Calculated properties

the (001) Co surface [#225] (6.9 Å film) was studied in LDA, where its total magnetic moment per atom equals 1.65 μ_B/atom.
Within PBE, the (001) Cu5Mn surface [#10] (19.0 Å film) is found to have a total magnetic moment per atom of 0.62 μ_B/atom.